crystal  case  theory  remark  result
amorphous HfO2 with 6.7 OH/nm²  reaction O-H* + HfCpCl3 → O-HfCl3* + CpH (HfCpCl3 = trichloro(cyclopentadienyl)hafnium) at a full inhibitor layer of aniline (bound by aniline + OH* → C6H6N* + H2O; 4.2 per nm²), less one molecule per cell,, supercell area 1.19 nm², p_gas = 10 Pa  transition-state theory on optB88-vdW//r2SCAN+rVV10  not checked against measurements; one patch of a glass that a learned potential made; with estimated vibrations  log10 of the net rate per site in s⁻¹, ignoring competing reactions (150 °C) -7.2; log10 of the net rate per site in s⁻¹, ignoring competing reactions (250 °C) -6.2; log10 of the net rate per site in s⁻¹, ignoring competing reactions (350 °C) -5.5
clean NiAl(110) surface  reaction MoO2Cl2 → MoO2Cl2* (between the inhibitors) at a full inhibitor layer of butanethiol (bound by BuSH → C4H9S* + ½ H2; 6.5 per nm²), less one molecule per cell,, supercell area 0.92 nm², p_gas = 10 Pa  transition-state theory on r2SCAN+rVV10  not checked against measurements; from a constrained structure, not a true saddle; the adsorbed precursor is ionized, so this holds only at about one per cell; the reference layer relaxed to a lower form; the top may be a constrained point on the way into the layer; with estimated vibrations  log10 of the net rate per site in s⁻¹, ignoring competing reactions (250 °C) -1.6; log10 of the net rate per site in s⁻¹, ignoring competing reactions (400 °C) -1.3; log10 of the net rate per site in s⁻¹, ignoring competing reactions (550 °C) -1.1
TiN(111), with a full layer of NH in the places of the next N  reaction N-H* + MoF6 → N-MoF5* + HF, 0.93 nm² cell, gas at 10 Pa  transition-state theory on rev-vdW-DF2//r2SCAN+rVV10  this method missed its lab check on sticking probabilities; crowded by its periodic images; the adsorbed molecule is an ion  log10 of the net rate per site in s⁻¹, ignoring competing reactions (150 °C) -9.1; log10 of the net rate per site in s⁻¹, ignoring competing reactions (250 °C) -5.3; log10 of the net rate per site in s⁻¹, ignoring competing reactions (350 °C) -2.7; log10 of the net rate per site in s⁻¹, ignoring competing reactions (450 °C) -1.2
Ru(0001), with a quarter layer of O in hcp hollows (2×2)  reaction Hf(NMe2)4 → C8H23HfN4* + H* (by C-H scission, on the surface's metal atoms; Hf(NMe2)4 = tetrakis(dimethylamido)hafnium) at a full inhibitor layer of aniline (bound by aniline → C6H6N* + ½ H2; 4.0 per nm²), less one molecule per cell,, 1.76 nm² cell, gas at 10 Pa  transition-state theory on r2SCAN+rVV10  not checked against measurements; assumes that the H is carried off; with estimated vibrations  log10 of the net rate per site in s⁻¹, ignoring competing reactions (150 °C) -2.3; log10 of the net rate per site in s⁻¹, ignoring competing reactions (250 °C) -3.0; log10 of the net rate per site in s⁻¹, ignoring competing reactions (350 °C) -3.4
Si0.5Ge0.5(100) terminated with OH on the Si atom and H on the Ge atom of every dimer, on alternate sides of the row  reaction O-[C3H9Si]* + MoO2Cl2 → O-MoOCl2(O[C3H9Si])* at a full inhibitor layer of (dimethylamino)trimethylsilane (bound by SiMe3(NMe2) + H* → SiC3H9* + C2H7N; 3.3 per nm²), less one molecule per cell,, supercell area 1.22 nm², p_gas = 10 Pa  transition-state theory on optB88-vdW//r2SCAN+rVV10  not checked against measurements; one random arrangement of the alloy; the product can fall back, so it assumes a further step that takes 1 s; with estimated vibrations  log10 of the net rate per site in s⁻¹, ignoring competing reactions (250 °C) -10.7; log10 of the net rate per site in s⁻¹, ignoring competing reactions (400 °C) -11.5; log10 of the net rate per site in s⁻¹, ignoring competing reactions (550 °C) -12.1
Cu(111) (clean surface)  reaction RuO4 → RuO3* + O* at a full inhibitor layer of isopropanol (bound by iPrOH → C3H7O* + ½ H2; 3.4 per nm²), supercell area 1.48 nm², p_gas = 10 Pa  transition-state theory on rev-vdW-DF2//r2SCAN+rVV10  not checked against measurements; the inhibitors move aside, over an unknown barrier; the product can fall back, so it assumes a further step that takes 1 s; with estimated vibrations  log10 of the net rate per site in s⁻¹, ignoring competing reactions (150 °C) -2.8; log10 of the net rate per site in s⁻¹, ignoring competing reactions (250 °C) -2.1; log10 of the net rate per site in s⁻¹, ignoring competing reactions (350 °C) -1.7
Mo(110) (clean surface)  reaction [O]* + MoF6 → F* + [O]MoF5* at a full inhibitor layer of acetic acid (bound by AcOH → C2H3O* + O* + ½ H2; 3.9 per nm²), supercell area 1.54 nm², p_gas = 10 Pa  transition-state theory on optB88-vdW//r2SCAN+rVV10  not checked against measurements; other bonds change too; the adsorbed precursor is ionized, so this holds only at about one per cell; the product can fall back, so it assumes a further step that takes 1 s; what leaves is a radical; with estimated vibrations  log10 of the net rate per site in s⁻¹, ignoring competing reactions (250 °C) 3.8; log10 of the net rate per site in s⁻¹, ignoring competing reactions (400 °C) 0.4; log10 of the net rate per site in s⁻¹, ignoring competing reactions (550 °C) -1.9
amorphous Al2O3 with 7.2 OH/nm²  reaction O-[C8H11O2Si]* + MoCl5 → O-MoCl4* + [C8H11O2Si]Cl at a full inhibitor layer of trimethoxy(phenyl)silane (bound by SiPh(OMe)3 + H* → SiC8H11O2* + CH4O; 1.8 per nm²), supercell area 1.11 nm², p_gas = 10 Pa  transition-state theory on optB88-vdW//r2SCAN+rVV10  not checked against measurements; a product has no bond to the surface, and might desorb; an unconfirmed saddle; one patch of a glass that a learned potential made; other bonds change too; the separated products may be too high; the slab has a lower form; with estimated vibrations  log10 of the net rate per site in s⁻¹, ignoring competing reactions (250 °C) -0.8; log10 of the net rate per site in s⁻¹, ignoring competing reactions (400 °C) -0.9; log10 of the net rate per site in s⁻¹, ignoring competing reactions (550 °C) -0.8
amorphous TiO2 with 4.1 OH/nm² after O-H* + Mo(cht)(CO)3 → O-Mo(CO)3(cht·H)*  reaction Mo(CO)3(cht·H)* + H2 → Mo(CO)2(cht·H)(H2)* + CO, supercell area 1.46 nm², p_gas = 10 Pa  transition-state theory on r2SCAN+rVV10  not checked against measurements; a lower path may exist; one patch of a glass that a learned potential made; the ligand could probably leave far faster unaided  log10 of the net rate per site in s⁻¹, ignoring competing reactions (150 °C) -6.4; log10 of the net rate per site in s⁻¹, ignoring competing reactions (250 °C) -4.1; log10 of the net rate per site in s⁻¹, ignoring competing reactions (350 °C) -2.7; log10 of the net rate per site in s⁻¹, ignoring competing reactions (450 °C) -1.7
bare W(110)  reaction MoCl5 → MoCl4* + Cl* at a full inhibitor layer of FC6H4NH2 (bound by FC6H4NH2 → C6H5NF* + ½ H2; 2.7 per nm²), less one molecule per cell,, 1.48 nm² cell, gas at 10 Pa  transition-state theory on r2SCAN+rVV10  not checked against measurements; the inhibitors move aside, over an unknown barrier; with estimated vibrations  log10 of the net rate per site in s⁻¹, ignoring competing reactions (250 °C) 4.1; log10 of the net rate per site in s⁻¹, ignoring competing reactions (400 °C) 4.1; log10 of the net rate per site in s⁻¹, ignoring competing reactions (550 °C) 4.0
amorphous SiO2 with 4.1 OH/nm²  reaction [C2H3O2]* + RuCpEt(CO)2 → [C2H3O2]Ru(C5H5)Et(CO)* + CO (RuCpEt(CO)2 = dicarbonyl(cyclopentadienyl)(ethyl)ruthenium) at a full inhibitor layer of acetic acid (bound by AcOH + OH* → C2H3O2* + H2O; 3.4 per nm²), supercell area 1.45 nm², p_gas = 10 Pa  transition-state theory on HSE06-D3(BJ)//r2SCAN+rVV10  not checked against measurements; an unconfirmed saddle; one patch of a glass that a learned potential made; the slab has a lower form; with estimated vibrations  log10 of the net rate per site in s⁻¹, ignoring competing reactions (150 °C) -23.8; log10 of the net rate per site in s⁻¹, ignoring competing reactions (250 °C) -19.5; log10 of the net rate per site in s⁻¹, ignoring competing reactions (350 °C) -16.5
disordered RuO2 layer on Ru(0001), with 3.8 OH per nm² (a model of ruthenium's native oxide)  reaction O-H* + Hf(NMe2)4 → O-Hf(NMe2)3* + HNMe2 (Hf(NMe2)4 = tetrakis(dimethylamido)hafnium) at a full inhibitor layer of butanethiol (bound by BuSH + OH* → C4H9S* + H2O; 3.8 per nm²), less one molecule per cell,, 1.57 nm² cell, gas at 10 Pa  transition-state theory on r2SCAN+rVV10  not checked against measurements; an unconfirmed saddle; its electronic state is in doubt; one patch of a glass that a learned potential made; the reference layer relaxed to a lower form; the separated products may be too high; with estimated vibrations  log10 of the net rate per site in s⁻¹, ignoring competing reactions (150 °C) -7.9; log10 of the net rate per site in s⁻¹, ignoring competing reactions (250 °C) -7.4; log10 of the net rate per site in s⁻¹, ignoring competing reactions (350 °C) -7.1
bare WC(0001), ending in W  reaction Ru(tmm)(CO)3 → Ru(tmm)(CO)2* + CO* (Ru(tmm)(CO)3 = tricarbonyl(trimethylenemethane)ruthenium) at a full inhibitor layer of (dimethylamino)trimethylsilane (bound by SiMe3(NMe2) → SiC4H12N* + CH3*; 1.1 per nm²), 0.88 nm² cell, gas at 10 Pa  transition-state theory on rev-vdW-DF2//r2SCAN+rVV10  not checked against measurements; the product can fall back, so it assumes a further step that takes 1 s; with estimated vibrations  log10 of the net rate per site in s⁻¹, ignoring competing reactions (150 °C) 3.0; log10 of the net rate per site in s⁻¹, ignoring competing reactions (250 °C) 2.5; log10 of the net rate per site in s⁻¹, ignoring competing reactions (350 °C) 2.2
native oxide of tungsten, modeled as amorphous WO3 with 4.1 OH per nm²  reaction Ru(chd)(CO)3 → C9H7O3Ru* + H* (by C-H scission; Ru(chd)(CO)3 = tricarbonyl(1,3-cyclohexadiene)ruthenium), supercell area 1.46 nm², p_gas = 10 Pa  transition-state theory on optB88-vdW//r2SCAN+rVV10  r2SCAN+rVV10 missed its lab check on sticking probabilities; a by-product's leaving isn't counted; a higher saddle may lie on the way; an unconfirmed saddle; an upper limit; one patch of a glass that a learned potential made; other bonds change too; the product can fall back, so it assumes a further step that takes 1 s; the product isn't quite the equation's; with estimated vibrations  log10 of the net rate per site in s⁻¹, ignoring competing reactions (150 °C) -20.5; log10 of the net rate per site in s⁻¹, ignoring competing reactions (250 °C) -19.4; log10 of the net rate per site in s⁻¹, ignoring competing reactions (350 °C) -18.7; log10 of the net rate per site in s⁻¹, ignoring competing reactions (450 °C) -18.2
β-Si3N4(0001) surface terminated with 6.0 OH nm⁻² and 6.0 NH nm⁻²  reaction Ru(C6H6)(chd) → Ru(C6H6)* + chd (Ru(C6H6)(chd) = (benzene)(1,3-cyclohexadiene)ruthenium), supercell area 1.50 nm², p_gas = 10 Pa  transition-state theory on HSE06-D3(BJ)//r2SCAN+rVV10  r2SCAN+rVV10 missed its lab check on sticking probabilities; a higher saddle may lie on the way; a lower path may exist; a structure isn't fully relaxed; the saddle covers only part of the step; the saddle may be that of another motion; the slab has a lower form; with estimated vibrations  log10 of the net rate per site in s⁻¹, ignoring competing reactions (150 °C) -36.6; log10 of the net rate per site in s⁻¹, ignoring competing reactions (250 °C) -29.9; log10 of the net rate per site in s⁻¹, ignoring competing reactions (350 °C) -25.4; log10 of the net rate per site in s⁻¹, ignoring competing reactions (450 °C) -22.1
H/Si(100)-(2×1) at one H per dimer atom  reaction Si-H* + NiCp2 → Si-Ni(C5H5)* + CpH (NiCp2 = bis(cyclopentadienyl)nickel), supercell area 1.18 nm², p_gas = 10 Pa  transition-state theory on r2SCAN+rVV10  this method missed its lab check on sticking probabilities; a spin crossing wasn't calculated; its electronic state is in doubt  log10 of the net rate per site in s⁻¹, ignoring competing reactions (150 °C) -5.2; log10 of the net rate per site in s⁻¹, ignoring competing reactions (250 °C) -4.4; log10 of the net rate per site in s⁻¹, ignoring competing reactions (350 °C) -3.8; log10 of the net rate per site in s⁻¹, ignoring competing reactions (450 °C) -3.3
Cu2O(100) with 5.6 bridging OH per nm² (a model of copper's native oxide), carrying the product of O-H* + Mo(MeCp)(CO)2(NO) → O-Mo(CO)2(NO)* + MeCpH  reaction Mo(CO)2(NO)* + H2 → MoH(CO)2(NO)* + H* (with that H on an atom that held the fragment), 1.43 nm² cell, gas at 10 Pa  transition-state theory on optB88-vdW//r2SCAN+rVV10  not checked against measurements; the product can fall back, so it assumes a further step that takes 1 s  log10 of the net rate per site in s⁻¹, ignoring competing reactions (150 °C) -10.0; log10 of the net rate per site in s⁻¹, ignoring competing reactions (250 °C) -9.9; log10 of the net rate per site in s⁻¹, ignoring competing reactions (350 °C) -9.9; log10 of the net rate per site in s⁻¹, ignoring competing reactions (450 °C) -10.0
Rh(111) (clean surface)  reaction Ru(EtCp)2 → C14H17Ru* + H* (by C-H scission; Ru(EtCp)2 = bis(ethylcyclopentadienyl)ruthenium) at a full inhibitor layer of (dimethylamino)trimethylsilane (bound by SiMe3(NMe2) → SiC5H14N* + ½ H2; 2.0 per nm²), less one molecule per cell,, supercell area 0.99 nm², p_gas = 10 Pa  transition-state theory on r2SCAN+rVV10  not checked against measurements; assumes that the H is carried off; crowded by its periodic images; r2SCAN+rVV10's magnetism here may be an artefact; with estimated vibrations  log10 of the net rate per site in s⁻¹, ignoring competing reactions (150 °C) 4.2; log10 of the net rate per site in s⁻¹, ignoring competing reactions (250 °C) 4.0; log10 of the net rate per site in s⁻¹, ignoring competing reactions (350 °C) 3.6
amorphous MoO3 with 4.1 OH per nm² (a model of molybdenum's native oxide)  reaction MoCl5 → MoCl4* + Cl* at a full inhibitor layer of bis(dimethylamino)dimethylsilane (bound by SiMe2(NMe2)2 + H* → SiC4H12N* + C2H7N; 2.0 per nm²), less one molecule per cell,, 1.46 nm² cell, gas at 10 Pa  transition-state theory on optB88-vdW//r2SCAN+rVV10  not checked against measurements; a surface atom is drawn up, over an unknown barrier; one patch of a glass that a learned potential made; the product can fall back, so it assumes a further step that takes 1 s; the reference layer relaxed to a lower form; the top may be a constrained point on the way into the layer; with estimated vibrations  log10 of the net rate per site in s⁻¹, ignoring competing reactions (250 °C) -1.7; log10 of the net rate per site in s⁻¹, ignoring competing reactions (400 °C) -3.7; log10 of the net rate per site in s⁻¹, ignoring competing reactions (550 °C) -5.4
Co(0001) (clean surface)  reaction Mo(cht)(CO)3 → Mo(cht)(CO)2* + CO* (Mo(cht)(CO)3 = tricarbonyl(cycloheptatriene)molybdenum), supercell area 0.84 nm², p_gas = 10 Pa  transition-state theory on r2SCAN+rVV10  this method missed its lab check on sticking probabilities  log10 of the net rate per site in s⁻¹, ignoring competing reactions (150 °C) 4.2; log10 of the net rate per site in s⁻¹, ignoring competing reactions (250 °C) 4.1; log10 of the net rate per site in s⁻¹, ignoring competing reactions (350 °C) 4.1; log10 of the net rate per site in s⁻¹, ignoring competing reactions (450 °C) 4.1
Ta(110) (clean surface)  reaction Hf(NMe2)4 → HfC6H18N3* + C2H5N* + H* (in which further bonds part too; Hf(NMe2)4 = tetrakis(dimethylamido)hafnium), supercell area 1.23 nm², p_gas = 10 Pa  transition-state theory on optB88-vdW//r2SCAN+rVV10  r2SCAN+rVV10 missed its lab check on sticking probabilities; crowded by its periodic images; other bonds change too; with estimated vibrations  log10 of the net rate per site in s⁻¹, ignoring competing reactions (150 °C) 4.1; log10 of the net rate per site in s⁻¹, ignoring competing reactions (250 °C) 4.1; log10 of the net rate per site in s⁻¹, ignoring competing reactions (350 °C) 4.0; log10 of the net rate per site in s⁻¹, ignoring competing reactions (450 °C) 4.0